First-principles data

| Formula | System | Functional | Remark | Result |
|---|---|---|---|---|
| α-cristobalite SiO2(101) with 4.9 single silanols per nm² | etch step (*O)SiF3 + FNO(g) → *ONO + SiF4(g) (FNO breaking the last Si-O back bond; once the site has reacted with 2 HF), 1.63 nm² cell | r2SCAN+rVV10 | the saddle may be that of another motion | change in zero-point energy from the adsorbed reactant to the transition state 0.00 eV; ZPE correction to ETS (referenced to the separated reactants) 0.04 eV |
| Ge(100)-(2×1), with one H on each dimer atom | reaction Ge-H* + TiCl4 → Ge-Cl* + TiHCl3 (ligand's swap with surface hydrogen), 1.28 nm² cell | r2SCAN+rVV10 | - | difference in zero-point energy between the transition state and the adsorbed state -0.02 eV; zero-point correction to ETS, with the separated reactants as the zero of energy -0.01 eV; ZPE correction to the adsorption energy of the unreacted adsorbed state 0.01 eV; change in zero-point energy from the separated reactants to the separated products -0.04 eV |